Computed values

1. isolated slab with 6 metal-atom layers built from bulk ferroelectric Pca21 HfO2 in the (001) orientation, [001] polar axis, 1×2 in-plane cell, 3 OH⁻ per 52 Å² cell bound to the positive side, each balanced by one H⁺ bound to the negative side: one-shot HSE06 on r²SCAN+rVV10 orbitals and geometries (remark: not checked against measurements; includes the effect of the field from its faces' net charge) slab energy in excess of the bulk crystal and free H2O at 0 K, divided by the total area of both surfaces 0.807 J/m², E − E_ref (ref.: bulk monoclinic P21/c with isolated H2O at 0 K) 291.9 meV per cation
2. a free-standing (101) film of 3 cation layers cut from monoclinic (P21/c) Hf0.5Zr0.5O2, Hf and Zr in alternate planes, bare: LDA on r²SCAN+rVV10 geometries (remark: not checked against measurements; the film left that phase as it relaxed, and what it became depends on the search) surface excess energy per unit area relative to the parent crystal, averaged over both sides 1.439 J/m², energy measured from that of the bulk P21/c monoclinic structure 1232.5 meV per cation, absolute vacuum-level difference between the two surfaces 0.05 eV
3. a free-standing (101) film of 8 cation layers cut from polar orthorhombic (Pca21) ZrO2, polar axis c, with 1 × (O replaced by 2 Cl) on each face per 37 Å² cell, faces named by its polarization as cut: r²SCAN+rVV10 (remark: not checked against measurements; the film left that phase as it relaxed, and what it became depends on the search) surface excess energy per unit area, averaged over the top and bottom surfaces and referenced to the crystal and free HCl and H2O at 0 K 0.684 J/m², relative energy ΔE with the bulk m-phase (P21/c) and isolated HCl and H2O at 0 K as reference states 232.8 meV per cation, E(products) − E(reactants) per O replaced by 2 Cl when the clean slab reacts with HCl and liberates H2O -3.376 eV, electron potential energy in vacuum outside the positive polar surface minus that outside the negative one 0.01 eV